PBEsol ΔSCF on r²SCAN+rVV10 geometries predicts that a surface Hf atom (bonded to 6 O, and to F of the adsorbate; 1.1 Å below the adsorbate-free surface's top heavy atom) beside reacted WF6 (split into F5OW (with O from the slab, on Hf) and F (on Hf)) on pristine monoclinic HfO2(001) (coverage 0.95 × 10¹⁴ cm⁻²) (remark: its lab check passed, but had no case like this; the surface is metastable, as it has a lower form; its calibration, in a metal, may not carry over; other products may be lower; less sure for a transition metal in a compound) has a core-level Hf 4f7/2 binding energy (from the vacuum level of the adsorbate-free surface, calibrated to one measured line) of 21.63 eV.
r²SCAN ΔSCF on r²SCAN+rVV10 geometries predicts that a Hf atom (in C9H17HfN2O3; bonded to 2 N and 5 C, and to O of the surface) of the adsorbed product of the step O-Hf(C5H5)(NMe2)2* + O3 → O-Hf(C5H5)(NMe2)(NMeCH2-OOOH)* (earlier: HfCp(NMe2)3 binds at O-H and loses NMe2 as HNMe2) on α-cristobalite SiO2(101) with 4.9 single silanols per nm² (coverage 0.61 per nm²) (remark: its lab check passed, but had no case like this; its calibration, in a metal, may not carry over; the product may have lower forms; less sure for a transition metal in a compound) has a core-level Hf 4f7/2 binding energy (from the vacuum level of the adsorbate-free surface, calibrated to one measured line) of 21.63 eV.
r²SCAN ΔSCF on r²SCAN+rVV10 geometries gives a Hf atom (in Br3Hf; bonded to 3 Br, and to 4 N of the surface) of the adsorbed product of the step N-H* + HfBr4 → N-HfBr3* + HBr on β-Si3N4 (0001) with surface densities of 6.0 nm⁻² for NH2 and 6.0 nm⁻² for NH (coverage 0.67 × 10¹⁴ cm⁻²) (remark: its lab check passed, but had no case like this; its calibration, in a metal, may not carry over; the product may have lower forms; less sure, as electrons probably drifted into a level that the hole pulls down; less sure for a transition metal in a compound) a core-level Hf 4f7/2 binding energy (from the vacuum level of the adsorbate-free surface, calibrated to one measured line) of 20.27 eV.